a film of TaRu on Ga₂AsSb (110) was studied in r²SCAN, where its γ_int equals 0.38 J m-2.
Within r²SCAN, a film of Rh₂Ge on Ge (111) is found to have a γ_int of 0.52 J m-2.
Within r²SCAN, a film of ZrRh₃ on InAlP₂ (001) is found to have a γ_int of -0.19 J m-2.
a film of LaPt₂ on Si (110) was studied in r²SCAN, where its γ_int equals -0.01 J m-2.
a film of K on ZnTe (110) was studied in r²SCAN, where its γ_int equals -2.11 J m-2.
a film of NbCr₂ on ZnO (0001̄) was studied in r²SCAN, where its γ_int equals -1.17 J m-2.
a film of PdSi on AlN (0001) was studied in r²SCAN, where its γ_int equals 1.68 J m-2.
Within r²SCAN, a film of Rh₂P on ZnO (0001̄) is found to have a γ_int of 1.44 J m-2.